DFT results

monoclinic hafnium oxide, Hf-site Nb next to N in an interstitial position, charge +1, spin 1/2, about C1 symmetry, nucleus: Hf with 6 O at 2.03 to 2.24 Å and 1 N at 2.21 Å, 2.21 Å from the atom with the most spin by hybrid DFT (HSE06) (remark: hardly checked against measurements for such a metal; this charge is never the stable one; the isotropic part lacks core polarization) -> principal ¹⁷⁷Hf hyperfine value (smallest in size) 5.75 MHz, principal ¹⁷⁷Hf hyperfine value (middle in size) 6.31 MHz, principal ¹⁷⁷Hf hyperfine value (largest in size) 10.4 MHz